Calculated properties

Pb3SnO6 (space group R-3) | HSE06 | calculated smallest direct gap: 2.555 eV